Gd2O3 [P-3m1], with the lattice vectors of La2O3 by PBE => elastic tensor component C11 125.8 GPa, elastic tensor component C12 52.55 GPa, elastic tensor component C13 34.64 GPa, elastic tensor component C33 102.2 GPa, elastic tensor component C44 28.89 GPa, largest single-site spin moment (m_max) 6.778 μ_B